Relaxed structures from a DFT study of Re on Al's site in InAl7N8 (Cm)

They can include metastable forms and reference structures, such as a clean host or a free molecule. Learned potentials proposed many of the starting structures, and made any amorphous part.

A periodic cell (Al27In4N32Re, charge -3, net moment 1 μB), relaxed in DD-RSH-CAM:
64
Lattice="-5.0701 6.3149 5.4776 5.0701 6.3149 -5.4776 -5.1002 6.3149 -5.4806" pbc="T T T"
Al -0.03 11.042 -8.202
N -0.739 9.479 -7.491
Al -2.626 9.538 -7.39
Al 2.493 9.475 -7.251
Al -2.512 12.628 -7.261
N -0.611 12.607 -7.274
Al -2.608 15.8 -7.252
N -3.34 9.941 -5.72
N 1.917 9.523 -5.501
In -5.076 12.548 -5.462
In -5.115 6.448 -5.432
In -0.382 9.338 -5.408
Al -0.021 12.626 -5.442
N -2.979 12.699 -5.423
Al -5.108 15.795 -5.432
N -3.164 15.806 -5.404
Re -3.028 8.235 -4.709
Al 2.127 7.864 -4.503
Al -2.513 11.114 -4.531
Al -2.542 14.242 -4.504
N -5.733 14.291 -4.485
N -5.717 17.275 -4.482
N 0.141 7.644 -4.409
N -5.845 10.92 -4.446
N -0.646 11.197 -4.447
N 1.889 4.802 -2.807
Al -5.18 7.921 -2.792
N -3.198 4.723 -2.707
Al -0.034 4.742 -2.721
Al -5.122 11.013 -2.746
N -3.202 11.026 -2.748
Al -0.009 11.069 -2.707
Al -5.109 14.222 -2.727
N -3.2 14.214 -2.71
Al 0.042 7.842 -2.637
N -3.273 7.866 -2.577
N 1.919 7.886 -2.493
N -0.699 12.629 -1.953
N -0.736 6.291 -1.924
Al -2.499 9.431 -1.886
N -5.8 9.489 -1.93
Al -2.582 12.601 -1.858
N -0.662 3.144 -1.834
Al -2.627 6.307 -1.812
N -0.58 9.467 -1.807
Al -7.593 12.648 -1.794
N -5.672 12.621 -1.833
N -3.115 12.467 -0.098
N -2.925 9.441 -0.01
In -5.025 9.45 -0.008
Al -5.034 12.531 0.008
N -8.047 12.55 0.002
Al -0.098 3.081 0.081
N -3.157 6.31 0.051
Al -2.617 4.684 0.949
Al -2.511 7.875 0.939
Al -2.486 11.039 0.899
N -5.729 7.788 1.015
Al -7.618 11.065 0.979
N -5.743 11.114 1.008
N -1.031 1.657 1.068
N -3.178 7.894 2.738
N -3.181 4.752 2.794
Al -5.102 7.886 2.773

A periodic cell (Al27In4N32Re, charge -1, net moment 3 μB), relaxed in DD-RSH-CAM:
64
Lattice="-5.0701 6.3149 5.4776 5.0701 6.3149 -5.4776 -5.1002 6.3149 -5.4806" pbc="T T T"
Al -0.042 11.008 -8.176
N -0.736 9.439 -7.417
Al 2.541 9.436 -7.282
Al -2.633 9.459 -7.316
Al -2.546 12.589 -7.265
Al -2.657 15.758 -7.275
N -0.638 12.575 -7.249
N -3.263 9.633 -5.565
N 2.072 9.424 -5.457
N 1.91 6.292 -5.433
In -0.076 9.38 -5.431
In -5.091 12.592 -5.446
N -2.99 12.614 -5.433
Al -0.048 12.581 -5.406
N -3.178 15.727 -5.416
Al -5.124 15.763 -5.402
Al 2.541 7.86 -4.5
Al -2.552 11.01 -4.499
Al -2.547 14.17 -4.499
N -0.703 7.682 -4.435
Re -2.839 7.92 -4.372
N -5.705 7.984 -4.429
N -5.789 10.909 -4.447
N -0.676 11.114 -4.443
N -5.762 14.286 -4.447
N -5.747 17.25 -4.444
N -3.194 4.691 -2.69
Al -0.028 4.72 -2.705
N 1.885 4.743 -2.712
Al -0.056 7.834 -2.711
N 1.884 7.838 -2.687
Al -5.114 10.984 -2.714
N -3.2 11.014 -2.681
Al -0.031 11.034 -2.7
Al -5.109 14.195 -2.706
N -3.195 14.197 -2.697
Al -5.15 7.87 -2.635
N -3.288 7.899 -2.375
N -0.73 6.271 -1.914
N -5.846 9.451 -1.921
Al -7.573 12.574 -1.868
N -0.723 12.599 -1.923
N -0.62 3.12 -1.813
N -0.569 9.443 -1.773
Al -2.483 9.466 -1.775
N -5.654 12.589 -1.838
Al -2.617 12.606 -1.797
Al -2.617 6.262 -1.741
N -7.986 12.435 -0.112
Al -0.044 3.156 0.028
In -5.049 9.422 0.006
In -10.072 12.603 0.011
Al -5.164 12.573 0.045
N -3.166 6.261 0.091
N -2.949 9.477 0.066
Al -2.562 4.674 0.976
N -5.738 7.746 1.032
Al -2.538 7.874 0.973
Al -7.6 10.989 0.961
N -5.728 11.086 1.036
Al -2.528 11.051 0.981
N -3.196 4.696 2.754
Al -5.1 7.838 2.779
N -3.183 7.846 2.772

A periodic cell (Al27In4N32Re, charge -1, net moment 3 μB), relaxed in DD-RSH-CAM with forces of up to 0.10 eV/Å left:
64
Lattice="-5.0701 6.3149 5.4776 5.0701 6.3149 -5.4776 -5.1002 6.3149 -5.4806" pbc="T T T"
Al -0.038 11.011 -8.179
N -0.726 9.453 -7.437
Al -2.628 9.434 -7.282
Al 2.528 9.44 -7.271
Al -2.533 12.591 -7.267
N -0.624 12.586 -7.262
Al -2.644 15.754 -7.268
In -0.075 9.388 -5.452
N -3.369 9.711 -5.512
In -5.049 6.303 -5.437
N 1.932 6.259 -5.428
N 2.066 9.434 -5.442
In -5.102 12.578 -5.437
N -2.996 12.631 -5.435
Al -0.048 12.586 -5.415
N -3.183 15.729 -5.412
Al -5.133 15.752 -5.406
Re -2.549 8.047 -4.791
Al 2.491 7.851 -4.487
Al -2.566 11.078 -4.469
Al -2.557 14.179 -4.49
N -0.536 7.636 -4.409
N -5.796 7.968 -4.43
N -5.83 10.93 -4.413
N -0.682 11.116 -4.437
N -5.766 14.277 -4.44
N -5.744 17.238 -4.447
N -3.197 4.686 -2.683
Al -0.025 4.71 -2.695
N 1.893 4.728 -2.702
Al -0.03 7.809 -2.664
N 1.887 7.837 -2.663
Al -5.108 7.881 -2.685
Al -5.125 10.99 -2.696
N -3.205 11.018 -2.671
Al -0.035 11.029 -2.688
Al -5.115 14.192 -2.699
N -3.2 14.19 -2.682
N -3.252 7.894 -2.517
N -0.731 6.254 -1.901
N -5.832 9.443 -1.924
N -0.718 12.594 -1.912
N -0.634 3.116 -1.799
Al -2.627 6.297 -1.797
Al -2.51 9.427 -1.802
N -0.584 9.43 -1.78
Al -7.579 12.597 -1.818
N -5.659 12.588 -1.804
Al -2.608 12.599 -1.787
In -5.053 9.404 0.005
N -8.016 12.438 -0.028
Al -0.153 3.16 0.066
N -3.177 6.269 0.07
N -2.953 9.453 0.051
Al -5.083 12.53 0.053
Al -2.592 4.697 0.991
N -5.752 7.739 1.039
Al -2.544 7.86 0.97
Al -7.603 10.972 0.998
Al -2.521 11.017 0.987
N -5.727 11.072 1.038
N -3.202 4.71 2.791
Al -5.109 7.837 2.782
N -3.197 7.842 2.767

A periodic cell (Al27In4N32Re, charge -1, net moment 5 μB), relaxed in DD-RSH-CAM with forces of up to 0.12 eV/Å left:
64
Lattice="-5.0701 6.3149 5.4776 5.0701 6.3149 -5.4776 -5.1002 6.3149 -5.4806" pbc="T T T"
In -0.025 12.616 -10.932
Al -0.05 11.002 -8.176
N -0.756 9.442 -7.422
Al 2.535 9.436 -7.285
Al -2.657 9.459 -7.3
Al -2.533 12.585 -7.258
N -0.629 12.575 -7.257
Al -2.642 15.757 -7.26
N -3.341 9.683 -5.568
In -0.033 9.435 -5.468
N 2.089 9.439 -5.456
In -5.094 12.579 -5.44
N -2.994 12.623 -5.428
Al -0.049 12.593 -5.411
N -3.183 15.728 -5.407
Al -5.131 15.753 -5.402
Re -2.5 8.013 -4.555
Al 2.485 7.853 -4.489
Al -2.57 11.025 -4.499
Al -2.557 14.174 -4.492
N -0.417 7.684 -4.424
N -5.8 7.973 -4.432
N -5.807 10.92 -4.422
N -0.684 11.126 -4.444
N -5.772 14.276 -4.442
N -5.753 17.23 -4.44
N -3.206 4.684 -2.685
Al -0.037 4.719 -2.704
N 1.88 4.741 -2.72
Al 0.01 7.826 -2.66
Al -5.148 7.878 -2.674
Al -5.129 10.993 -2.696
N -3.216 11.005 -2.684
Al -0.037 11.028 -2.697
Al -5.128 14.19 -2.699
N -3.211 14.186 -2.686
N 1.916 7.836 -2.648
N -3.285 7.867 -2.476
N -0.73 6.272 -1.909
N -5.834 9.451 -1.918
N -0.729 12.593 -1.935
N -0.635 3.116 -1.818
Al -2.627 6.275 -1.775
Al -2.513 9.433 -1.798
N -0.583 9.43 -1.775
Al -7.603 12.582 -1.812
N -5.676 12.592 -1.798
Al -2.612 12.59 -1.809
Al -0.105 3.149 0.049
In -5.064 9.423 0.014
N -2.962 9.45 0.05
N -8.088 12.445 -0.048
Al -5.067 12.545 0.044
N -3.123 12.566 0.032
N -3.171 6.262 0.08
Al -2.567 4.689 0.989
N -5.748 7.749 1.036
Al -2.549 7.86 0.976
Al -7.625 10.997 0.978
Al -2.524 11.016 0.979
N -5.744 11.103 1.03
N -3.2 4.7 2.777
Al -5.108 7.838 2.778
N -3.193 7.843 2.782

A periodic cell (Al27In4N32Re, charge +1, net moment 3 μB), relaxed in DD-RSH-CAM:
64
Lattice="-5.0701 6.3149 5.4776 5.0701 6.3149 -5.4776 -5.1002 6.3149 -5.4806" pbc="T T T"
Al -0.035 11.048 -8.193
N -0.734 9.483 -7.424
Al -2.621 9.492 -7.331
Al -2.521 12.639 -7.287
N -0.602 12.64 -7.281
Al -2.634 15.804 -7.298
In 0.013 9.493 -5.489
N 2.114 9.473 -5.464
N -3.223 9.571 -5.454
In -5.091 12.644 -5.474
N -2.986 12.65 -5.463
N 1.934 6.324 -5.444
Al -0.042 12.641 -5.425
Al -5.12 15.791 -5.424
N -3.171 15.784 -5.445
N -0.648 7.739 -4.482
Re -2.592 7.922 -4.509
Al 2.554 7.898 -4.517
N -5.709 8.003 -4.464
N -5.772 10.965 -4.46
Al -2.542 11.106 -4.489
N -0.668 11.158 -4.464
Al -2.545 14.216 -4.516
N -5.755 14.326 -4.459
N -5.744 17.268 -4.456
N -3.185 4.74 -2.71
Al -0.019 4.769 -2.72
N 1.896 4.774 -2.702
Al -5.158 7.931 -2.684
Al -0.005 7.886 -2.686
N 1.9 7.885 -2.713
Al -5.105 11.038 -2.726
N -3.19 11.06 -2.697
Al -0.018 11.08 -2.722
Al -5.099 14.24 -2.723
N -3.186 14.245 -2.708
N -3.231 7.975 -2.595
N -0.727 6.331 -1.952
N -0.713 12.641 -1.956
N -5.822 9.496 -1.946
Al -7.562 12.622 -1.883
Al -2.504 3.167 -1.826
N -0.588 3.173 -1.814
Al -2.61 6.308 -1.78
Al -2.487 9.535 -1.781
N -0.574 9.485 -1.807
N -5.653 12.636 -1.828
Al -2.604 12.655 -1.823
N -8.01 12.551 -0.059
Al -0.09 3.195 0.034
N -3.16 6.327 0.047
In -5.062 9.465 -0.006
N -2.958 9.498 0.037
Al -5.072 12.579 0.002
In 0.007 12.614 -0.016
Al -2.541 4.744 0.962
N -5.738 7.794 1.019
Al -2.529 7.914 0.963
Al -7.593 11.006 0.965
Al -2.525 11.064 0.975
N -5.724 11.153 1.013
N -3.181 4.755 2.754
Al -5.09 7.888 2.758
N -3.171 7.887 2.776
